aluminium arsenide (AlAs) (space group F-43m), As PKA, primary knock-on atom with 4 bonds to Al, given 14.3 eV of kinetic energy along [1 0.08 0.09], 55° from head-on with a bonded neighbor, aimed 1.5 Å wide of the Al atom 4.5 Å ahead, one 144-atom simulation at 0 K; PBEsol on r2SCAN geometries (remark: not checked against measurements); stored defect energy after relaxation 6.72 eV
tungsten disulphide (WS₂), W PKA, 2H phase, CN = 6 (S), 150-atom supercell, T = 0 K, r2SCAN+rVV10 lattice parameters, v₀ ∥ [-1 0.52 0.48 0.11], 36° from a bond axis, miss distance 0.9 Å to the W atom 3.0 Å ahead, single MD trajectory, 35.7 eV PKA; PBEsol on r2SCAN geometries (remark: not checked against measurements; run without spin, though a magnetic state lies lower); stored defect energy after relaxation 8.10 eV
gallium(III) phosphide (GaP) (space group F-43m), P PKA, 144-atom simulation box at 0 K, 4 bonded Ga neighbours, impulse along [0.75 0.4 1] at 54° to the direction towards one of them, P atom 3.6 Å forward along the recoil axis and 1.3 Å off it; r2SCAN molecular dynamics (remark: not checked against measurements); stored energy of the relaxed damage for a recoil energy of 14.3 eV 3.68 eV; stored energy of the relaxed damage for a recoil energy of 18.8 eV 7.13 eV; stored energy of the relaxed damage for a recoil energy of 20.6 eV 7.70 eV
molybdenum(IV) sulfide (MoS₂), Mo PKA, polytype 2H, knock-on atom with 6 bonds to S, 150-atom box at 0 K, r2SCAN+rVV10 cell parameters, knock-on direction roughly 3° from [0001] and 48° away from heading toward a bonded neighbor, S atom 4.7 Å ahead lying 0.2 Å off the launch axis, initial kinetic energy 15.7 eV, one simulation; r2SCAN meta-GGA (remark: not checked against measurements; run without spin, though a magnetic state lies lower); stored defect energy after relaxation 7.30 eV